Computed values

When gaseous Ni(allyl)2 (name: bis(allyl)nickel) is calculated with binary-encounter-Bethe (BEB) theory on Hartree-Fock orbitals with an ωB97M-V threshold (remark: not checked against measurements; Hartree-Fock's electronic state may differ from DFT's), the total electron-impact ionization cross section at 50 eV is 16.0 Å², the total electron-impact ionization cross section at 70 eV is 17.1 Å², the total electron-impact ionization cross section at 100 eV is 17.0 Å², the total electron-impact ionization cross section at 200 eV is 14.1 Å², the total electron-impact ionization cross section at 500 eV is 8.74 Å² and the total electron-impact ionization cross section at 1000 eV is 5.44 Å². When gaseous RuMe(CO) (name: carbonyl(methyl)ruthenium) is calculated with binary-encounter-Bethe (BEB) theory on Hartree-Fock orbitals with an ωB97M-V threshold (remark: not checked against measurements; Hartree-Fock's electronic state may differ from DFT's), the total electron-impact ionization cross section at 50 eV is 11.3 Å², the total electron-impact ionization cross section at 70 eV is 12.0 Å², the total electron-impact ionization cross section at 100 eV is 11.8 Å², the total electron-impact ionization cross section at 200 eV is 9.64 Å², the total electron-impact ionization cross section at 500 eV is 5.81 Å² and the total electron-impact ionization cross section at 1000 eV is 3.56 Å². When gaseous Ru(EtCp)Me (name: (ethylcyclopentadienyl)(methyl)ruthenium) is calculated with binary-encounter-Bethe (BEB) theory on Hartree-Fock orbitals with an ωB97M-V threshold (remark: not checked against measurements; Hartree-Fock's electronic state may differ from DFT's), the total electron-impact ionization cross section at 50 eV is 23.8 Å², the total electron-impact ionization cross section at 70 eV is 25.1 Å², the total electron-impact ionization cross section at 100 eV is 24.4 Å², the total electron-impact ionization cross section at 200 eV is 19.4 Å², the total electron-impact ionization cross section at 500 eV is 11.4 Å² and the total electron-impact ionization cross section at 1000 eV is 6.94 Å². We ran binary-encounter-Bethe (BEB) theory on Hartree-Fock orbitals with an ωB97M-V threshold on gaseous SiH2(NEtMe) (name: (ethylmethylamido)dihydridosilicon) (remark: not checked against measurements) and found that its total electron-impact ionization cross section at 50 eV is 13.6 Å², its total electron-impact ionization cross section at 70 eV is 14.3 Å², its total electron-impact ionization cross section at 100 eV is 13.8 Å², its total electron-impact ionization cross section at 200 eV is 10.7 Å², its total electron-impact ionization cross section at 500 eV is 6.20 Å² and its total electron-impact ionization cross section at 1000 eV is 3.74 Å².